| Formula | Space group | Method | Formation energy [eV per atom] |
|---|---|---|---|
| tetragonal Lu$_{5}$Pd$_{2}$Bi | I4/mcm, No. 140 | r²SCAN | -0.73 |
| tetragonal AgCuCdSiS$_{4}$ | I$\bar{4}$, No. 82 | r²SCAN | -0.60 |
| triclinic Ca$_{4}$Fe$_{9}$O$_{17}$ | P1, No. 1 | r2SCAN+U+rVV10 | -2.14 |
| monoclinic RbAgHfTe$_{3}$ | P2$_{1}$/m, No. 11 | r2SCAN+rVV10 | -0.91 |
| Hf15OsGe16 | Cm | r²SCAN | -0.58 |
| orthorhombic Ni$_{5}$ZrO$_{4}$(BO$_{3}$)$_{2}$ | Pmc2$_{1}$, No. 26 | r²SCAN | -1.94 |
| orthorhombic SbSe | Cmce, No. 64 | r2SCAN+D4 | -0.23 |
| tetragonal Zr$_{4}$CoCu | P4/mcc, No. 124 | r²SCAN | -0.14 |
| triclinic Mg$_{7}$GaV$_{8}$O$_{16}$ | P$\bar{1}$, No. 2 | r2SCANh | -2.61 |
| tetragonal Sc$_{4}$Fe$_{3}$Ga$_{16}$ | P4/mmm, No. 123 | r²SCAN | -0.39 |
| monoclinic RbNaTiO$_{3}$ | C2/c, No. 15 | HSE06 | -2.52 |
| tetragonal K$_{2}$Na$_{2}$OBr$_{2}$ | I4/mmm, No. 139 | r2SCAN+rVV10 | -1.69 |